Computed values

Crystal, Symmetry, Case, Theory, Remark, Result
SnPtS4, C2/m, "sheet, 2 layers", r2SCAN+D3(BJ), -, harmonic average of the effective mass of holes over crystal directions 0.448 m₀
WHfCN, "P3m1, trigonal", -, DFT (PBEsol), -, elastic Debye temperature θD 546.0 K
PtCs2C2, "P-3m1, trigonal", "gold on the platinum site (Au_Pt), on 1 of 6 sublattice sites", HSE06 hybrid DFT, -, theoretical widest DOS gap near the Fermi level EF 1.620 eV; theoretical highest occupied to lowest unoccupied eigenvalue gap 0.000 eV; maximum atom-resolved spin moment 0.039 μB
Zn6PrLaSi4, "P6/mmm, hexagonal", -, DFT (PBEsol), doubtful: the cell and its end members may not have kept one structure, formation energy referenced to the P6/mmm phases of LaZn3Si2 and PrZn3Si2 3.419 meV/atom
ordered Zr0.25Ti0.75Si2, "C222, orthorhombic", -, DFT (PBE), -, unit-cell edge length a 8.392 angstrom; lattice parameter b 8.680 angstrom; c-axis length 4.882 angstrom
(010)-oriented Al2GaYN4 surface, "C2/m, monoclinic", t_film = 4.6 Å, r2SCAN meta-GGA, -, mean nearest-neighbor separation 2.004 angstrom; geometric slab thickness excluding atomic radii 3.411 angstrom; smallest interatomic separation 1.889 angstrom
Hf3ZrO8, I-42m, "neutral O vacancy (4-fold site), 24-atom cell", SCAN, -, theoretical widest DOS gap near the Fermi level EF 2.723 eV; theoretical highest occupied to lowest unoccupied eigenvalue gap 1.401 eV
(100)-oriented NiCoHfSi2 surface, "I-4m2, tetragonal", t_film = 7.4 Å, DFT (PBEsol), -, surface formation energy 2.6 J/m^2